| compound | symmetry | case | theory | remark | result |
|---|---|---|---|---|---|
| WSn2S4Se2 | P-6m2, No. 187 | in the unit cell of WMo2S4Se2 | r2SCAN+D3(BJ) | - | density of states within about 0.2 eV of the Fermi energy 0.135 states/eV per atom |
| TiIrCo4 | F-43m | +1.2% uniaxial strain along [001] | DFT-r2SCAN | doubtful | density of states within about 0.2 eV of the Fermi energy 0.741 states/eV per atom; spin polarization around the Fermi energy -29.53 %; maximum site-projected spin moment 1.919 Bohr magnetons |
| CeV2 | P6/mmm, No. 191 | in the unit cell of LuV2 | AM05 | - | density of states within about 0.2 eV of the Fermi energy 2.397 states/eV per atom; average vF 1.944 10⁵ m/s; spin polarization around the Fermi energy 9.22 %; maximum site-projected spin moment 0.243 Bohr magnetons |
| Y4PdCu2Zn | R-3m, No. 166 | - | HISS+SOC | - | density of states within about 0.2 eV of the Fermi energy 0.422 states/eV per atom |